First-principles data

[MACE-MPA-0+D3(BJ) (machine-learned potential)] Sn3Ge2S5Se5 (space group P1), S-site Te (site 2 of 5), site fraction 1/10: ΔE_sub = 0.71 eV
[hybrid DFT (HSE06)] zincblende cadmium selenide, Cd-site Ge, site fraction 1/16 (remark: doubtful: it includes the strain energy of another functional's geometry): ΔE_sub = 1.88 eV